Calculated properties

Task: estimate the DFT (PBEsol) result for Mg2HgZn2Se5 in R3m.
Answer: E_f -0.77 eV/atom

Task: estimate the MACE-MPA-0 (machine-learned potential) result for Sc2MnRu3Si4 in C222.
Answer: E_f -0.74 eV/atom

Q: What does optB88-vdW give for Mg3Y2La in P4/mmm (remark: doubtful: it includes the strain energy of another functional's geometry)?
A: The E_f is -0.10 eV/atom.

Q: What does DFT (r2SCAN) give for Nb2Ta3V in R-3m?
A: The E_f is 0.10 eV/atom.

Q: What does DFT (PBEsol) give for Mg4IrCu in I422?
A: The E_f is -0.24 eV/atom.

Task: estimate the DFT-LDA result for Ta4Al2CN in P-3m1.
Answer: E_f -0.71 eV/atom

Task: estimate the DFT-LDA result for Sr2ScNbO6 in Fm-3m (remark: doubtful: it includes the strain energy of another functional's geometry).
Answer: E_f -3.49 eV/atom

Task: estimate the DFT (PBEsol) result for Y2PdZnO6 in R-3.
Answer: E_f -2.22 eV/atom

Task: estimate the DFT (PBEsol) result for BAl2N3 in Cmc21.
Answer: E_f -1.32 eV/atom

Q: What does DFT (PBEsol) give for Ta2HfSiC4 in P3m1?
A: The E_f is -0.02 eV/atom.

Task: estimate the DFT (r2SCAN) result for CsAg2Br3 in Immm.
Answer: E_f -1.09 eV/atom

Task: estimate the r²SCAN+rVV10 result for Sn3TiS2Se3 in P3m1.
Answer: E_f -0.53 eV/atom

Q: What does WC give for Sr4NiPtZn2N2 in I4/mmm?
A: The E_f is -0.50 eV/atom.

Task: estimate the hybrid DFT (HSE06) result for HfPd2P2 in P-3m1.
Answer: E_f -0.89 eV/atom

Task: estimate the DFT-LDA result for Li4NI in R-3m.
Answer: E_f -0.83 eV/atom

Q: What does PET-OMat-S (machine-learned potential) give for Hf3Zr3AuSn in R3?
A: The E_f is -0.33 eV/atom.

Q: What does DFT (r2SCAN) give for La4Cu4O4SSe3 in P4mm?
A: The E_f is -2.24 eV/atom.

Q: What does hybrid DFT (HSE06) give for SnPb5S2Te4 in Cm?
A: The E_f is -0.44 eV/atom.

Task: estimate the DFT (PBEsol) result for YTa2Ge2 in I4/mmm.
Answer: E_f -0.58 eV/atom

Task: estimate the DFT (r2SCAN) result for MgNi2In in P63/mmc.
Answer: E_f -0.15 eV/atom

Q: What does PET-OMat-S (machine-learned potential) give for LaFe2Al in R-3m?
A: The E_f is -0.15 eV/atom.

Q: What does hybrid DFT (HSE06) give for Mg2Y2Ag3Au in I4mm?
A: The E_f is -0.39 eV/atom.

Task: estimate the hybrid DFT (HSE06) result for TaMoC2 in R3m.
Answer: E_f -0.33 eV/atom

Q: What does hybrid DFT (HSE06) give for LiCuGa2SeS3 in Cm?
A: The E_f is -0.90 eV/atom.